DFT results

TiN (100) [Fm-3m]/Li3As (0001) [P6_3/mmc] by r2SCAN+rVV10 → shortest distance across 1.91 Å, interface dipole 0.661 eV
Mo (100) [Im-3m]/HfGeO4 (001) [I4_1/a] by r2SCAN+rVV10 → shortest distance across 2.02 Å, interface dipole -1.07 eV
CaAg (010) [Cmcm]/6H SiC (10-10) by r2SCAN+rVV10 → shortest distance across 2.32 Å, interface dipole -2.34 eV
HoTl (111) [Pm-3m]/ZrO2 (110) [P2_1/c] by r2SCAN+rVV10 → shortest distance across 2.17 Å, interface dipole 0.576 eV
SrTl (100) [Pm-3m]/BaWO4 (001) [I4_1/a] by r2SCAN+rVV10 → shortest distance across 2.42 Å, interface dipole -0.733 eV
Pt (110) [Fm-3m]/Sr2Nb2O7 (010) [Cmc2_1] by r2SCAN+rVV10 → shortest distance across 2.10 Å, interface dipole 1.53 eV
Ta2N (11-2-1) [P-31m]/PbSe (110) [Fm-3m] by r2SCAN+rVV10 → shortest distance across 2.59 Å, interface dipole 0.169 eV
MgB9N (10-11) [R-3m]/SiO2 (110) [I-42d] by r2SCAN+rVV10 → shortest distance across 1.45 Å
Fm-3m TiN(100) on R3c LiNbO3(11-20) by r2SCAN+rVV10 → shortest distance across 1.93 Å, interface dipole -1.52 eV
SrAg5 (10-10) [P6/mmm]/BaNiO3 (10-10) [P6_3/mmc] by r2SCAN+rVV10 → shortest distance across 2.44 Å, interface dipole 0.441 eV
I41/amd YSi2(001) on R3m MoS2(0001) by r2SCAN+rVV10 → shortest distance across 2.88 Å, interface dipole -0.127 eV
VH2 (110) [Fm-3m]/IrP3 (110) [Im-3] by r2SCAN+rVV10 → shortest distance across 1.82 Å, interface dipole -0.478 eV
Pnma PtSi(011) on R-3m RbSmSe2(11-20) by r2SCAN+rVV10 → shortest distance across 2.29 Å, interface dipole 1.76 eV
NbN (10-10) [P-6m2]/Bi2Se3 (0001) [R-3m] by r2SCAN+rVV10 → shortest distance across 3.13 Å, interface dipole 0.0133 eV
Pt (111) [Fm-3m]/Cu2CdSiS4 (010) [Pmn2_1] by r2SCAN+rVV10 → shortest distance across 2.30 Å, interface dipole 0.709 eV
VNi3 (001) [I4/mmm]/BaNiO3 (11-20) [P6_3/mmc] by r2SCAN+rVV10 → shortest distance across 1.68 Å, interface dipole 0.543 eV
Re (0001) [P6_3/mmc]/CaS (100) [Fm-3m], coincidence cell 2 by r2SCAN+rVV10 → shortest distance across 2.62 Å, interface dipole 2.52 eV
Mo2N (101) [I4_1/amd]/HoNiSb (110) [F-43m] by r2SCAN+rVV10 → shortest distance across 2.33 Å, interface dipole 0.0612 eV
TaC (100) [Fm-3m]/AgYTe2 (001) [P-42_1m] by r2SCAN+rVV10 → shortest distance across 2.88 Å, interface dipole -0.505 eV
Nb (110) [Im-3m]/La2O2S (0001) [P-3m1], coincidence cell 2 by r2SCAN+rVV10 → shortest distance across 2.05 Å, interface dipole 2.49 eV
C2/m CuAl(001) on Fm-3m NiO(100) by r2SCAN+rVV10 → shortest distance across 1.87 Å, interface dipole 0.819 eV
Ta2Se (001) [P4/nmm]/NaHoS2 (0001) [R-3m] by r2SCAN+rVV10 → shortest distance across 2.92 Å, interface dipole 0.665 eV
TaB2 (10-11) [P6/mmm]/BeAl2O4 (010) [Pnma] by r2SCAN+rVV10 → shortest distance across 2.08 Å, interface dipole 0.496 eV
P63/mmc Sm(0001) on P63/mmc WS2(0001) by r2SCAN+rVV10 → shortest distance across 2.79 Å, interface dipole -1.15 eV
HfIr3 (110) [Pm-3m]/La2Hf2O7 (110) [Fd-3m] by r2SCAN+rVV10 → shortest distance across 2.01 Å, interface dipole 1.11 eV
Mo (110) [Im-3m]/CdTe (110) [F-43m] by r2SCAN+rVV10 → shortest distance across 2.74 Å, interface dipole 0.732 eV
Im-3m Cr(110) on Pnma LaYO3(100) by r2SCAN+rVV10 → shortest distance across 2.06 Å, interface dipole 2.71 eV
Al (100) [Fm-3m]/Mg3NF3 (100) [Pm-3m] by r2SCAN+rVV10 → shortest distance across 1.97 Å, interface dipole 1.87 eV
P21/m TaSe3(10-1) on P6322 CaTa4O11(11-20) by r2SCAN+rVV10 → shortest distance across 2.90 Å
LaTe (100) [Fm-3m]/SrCO3 (101) [Pnma] by r2SCAN+rVV10 → shortest distance across 2.58 Å, interface dipole 1.39 eV
ScGe (111) [Cmcm]/Bi2TeO6 (010) [Cmce] by r2SCAN+rVV10 → shortest distance across 1.85 Å, interface dipole -1.90 eV
Ag (100) [Fm-3m]/YSF (0001) [P6_3/mmc], coincidence cell 4 by r2SCAN+rVV10 → shortest distance across 2.53 Å, interface dipole -0.251 eV